DFT results

crystal, symmetry, theory, result
Mn3NbO8, Cc, r²SCAN+U, mean Bader basin volume (Mn) 7.1 Å³; mean Bader basin volume (Nb) 9.2 Å³; mean Bader basin volume (O) 12.9 Å³
AgRhPuO6, C2/c, r2SCAN meta-GGA, mean Bader basin volume (Ag) 15.6 Å³; mean Bader basin volume (Rh) 11.2 Å³; mean Bader basin volume (Pu) 13.4 Å³; mean Bader basin volume (O) 12.6 Å³
Sc2ZnIn, P4/mmm, r2SCAN meta-GGA, mean Bader basin volume (Sc) 12.8 Å³; mean Bader basin volume (Zn) 24.9 Å³; mean Bader basin volume (In) 30.7 Å³
CaAu2BiSb, P21/m, r²SCAN+rVV10, mean Bader basin volume (Ca) 15.0 Å³; mean Bader basin volume (Au) 27.1 Å³; mean Bader basin volume (Bi) 31.4 Å³; mean Bader basin volume (Sb) 28.0 Å³
Ti4Nb2Mo, P-1, r2SCAN meta-GGA, mean Bader basin volume (Ti) 14.0 Å³; mean Bader basin volume (Nb) 20.9 Å³; mean Bader basin volume (Mo) 21.6 Å³
Sr2CaPt2, Immm, r2SCAN meta-GGA, mean Bader basin volume (Sr) 21.3 Å³; mean Bader basin volume (Ca) 16.5 Å³; mean Bader basin volume (Pt) 40.0 Å³
Ba2ScMg2Bi4, C2/m, r²SCAN+rVV10, mean Bader basin volume (Ba) 29.6 Å³; mean Bader basin volume (Sc) 14.1 Å³; mean Bader basin volume (Mg) 7.8 Å³; mean Bader basin volume (Bi) 50.6 Å³
Ta2NbMo5, I4/mmm, r2SCAN meta-GGA, mean Bader basin volume (Ta) 15.4 Å³; mean Bader basin volume (Nb) 14.4 Å³; mean Bader basin volume (Mo) 17.2 Å³
Ca2VPt7P3, I-4m2, r2SCAN meta-GGA, mean Bader basin volume (Ca) 12.2 Å³; mean Bader basin volume (V) 9.7 Å³; mean Bader basin volume (Pt) 19.8 Å³; mean Bader basin volume (P) 15.0 Å³
ScMgRhGa, F-43m, r2SCAN meta-GGA, mean Bader basin volume (Sc) 10.8 Å³; mean Bader basin volume (Mg) 5.6 Å³; mean Bader basin volume (Rh) 27.4 Å³; mean Bader basin volume (Ga) 23.2 Å³
ErCoC, P42/mmc, r2SCAN meta-GGA, mean Bader basin volume (Er) 14.6 Å³; mean Bader basin volume (Co) 16.4 Å³; mean Bader basin volume (C) 13.2 Å³
KSrMnO4, P212121, r²SCAN+U, mean Bader basin volume (K) 18.2 Å³; mean Bader basin volume (Sr) 16.6 Å³; mean Bader basin volume (Mn) 7.5 Å³; mean Bader basin volume (O) 15.9 Å³
TlNiAu2O6, C2/c, r²SCAN+U, mean Bader basin volume (Tl) 15.8 Å³; mean Bader basin volume (Ni) 8.6 Å³; mean Bader basin volume (Au) 16.3 Å³; mean Bader basin volume (O) 11.1 Å³
BaCu6Si2, P4/mmm, r2SCAN meta-GGA, mean Bader basin volume (Ba) 26.6 Å³; mean Bader basin volume (Cu) 13.4 Å³; mean Bader basin volume (Si) 21.4 Å³
C14H8Br6, P-1, r²SCAN+rVV10, mean Bader basin volume (C) 9.3 Å³; mean Bader basin volume (H) 5.9 Å³; mean Bader basin volume (Br) 35.6 Å³
HfCuGeAs, P4/nmm, r2SCAN meta-GGA, mean Bader basin volume (Hf) 13.8 Å³; mean Bader basin volume (Cu) 12.2 Å³; mean Bader basin volume (Ge) 18.8 Å³; mean Bader basin volume (As) 20.6 Å³